{"formula": "quartz (SiO2)", "sg": "P3221", "case": "pair made of a gallium-on-silicon substitution and a sulfur-on-oxygen substitution, charge 0, spin 1/2, about C1 symmetry, nucleus: O with 2 Si at 1.59 to 1.62 Å, 3.02 Å from the atom with the most spin", "xc": "DD-PBE0 on HSE06 geometries", "a_iso(¹⁷O) [MHz]": -3.59, "electron–nuclear dipolar coupling constant T for ¹⁷O (A∥ = A_iso + 2T) [MHz]": -4.09, "¹⁷O quadrupolar coupling constant C_Q [MHz]": -5.47, "Voronoi spin population of the atom [electrons]": 0.022}
{"formula": "Ta2Si", "sg": "I4/mcm", "case": "free-standing 1.03 nm thick (100) film, 10 atomic layers, both faces Si-terminated, 300 K, current along [001]", "xc": "r2SCAN", "remark": "not checked against measurements", "width-normalized ballistic conductance [G₀/nm]": 7.12, "ballistic conductance per unit cross-sectional area [×10¹⁵ S/m²]": 0.536, "ballistic conductance per unit area relative to bulk": 1.03, "electrical conductivity normalized to the bulk value for the same constant relaxation time": 1.16}
{"formula": "wurtzite ZnO", "case": "pair made of a silver-on-zinc substitution and the zinc vacancy, charge 0, spin 1/2, about Cs symmetry, nucleus: Zn with 4 O at 1.94 to 2.01 Å, 2.01 Å from the atom with the most spin", "xc": "DD-PBE0 on HSE06 geometries", "quadrupole coupling constant of ⁶⁷Zn [MHz]": 18.2, "Voronoi spin population of the atom [electrons]": 0.004}
{"formula": "amorphous In-Ga-Zn oxide (In:Ga:Zn = 1:1:2)", "case": "18 Ga atoms, defect-free, quenched sample 7", "xc": "r2SCAN", "remark": "such values missed their lab check; a learned potential made the glass", "mean abs(C_Q) of Ga-71 over all sites [MHz]": 15.8, "mean absolute ⁷¹Ga quadrupolar coupling constant C_Q over the 17 sites coordinated by 4 O atoms [MHz]": 15.6}